DFT results

| formula | symmetry | case | theory | reaction energy for hydrolysis to H2S [eV per H₂O] |
|---|---|---|---|---|
| cubic copper(II) sulphide | F-43m | anion: S | r2SCAN | 0.68 |